HSE06 predicts that Ag on Zn's site in ZnInGaO4 (space group R3m) (remark: a charge may not be stable; the carriers may be the host's own) has a highest thermodynamically stable charge state of 2 e.